Calculated properties

Task: estimate the RPBE//rev-vdW-DF2 result for the reaction N$_{2}$H$_{4}$* + Br* → NH$_{2}$NH* + HBr* on the Mo(111) surface.
Answer: E$_{act}$ vs. separately adsorbed reactants 1.56 eV

Q: What does optB88-vdW//rev-vdW-DF2 give for conversion of surface-bound cyclo[CH(O)CHCHCHCH] to cyclo[CCH(O)CHCHCH] by O adatoms, with OH* as co-product, on Ru(10$\bar{1}$5) (remark: the same calculation in rev-vdW-DF2 missed its lab check)?
A: The E$_{act}$ vs. separately adsorbed reactants is 1.73 eV.